Simulation summary

xenotime YPO₄ was studied in GGA-PBEsol, where its formation energy equals -3.16 eV/atom.